Computed values

| Crystal | Symmetry | Case | Theory | Volume [Å³ per atom] |
|---|---|---|---|---|
| GeBi2Ga2Te7 | P3m1, No. 156 | under 1.5 GPa | DFT-LDA | 27.0 |
| MgZn5O6 | P3m1 | +1% biaxial strain in the (0001) plane | rigid-ion Morse (force field) | 11.8 |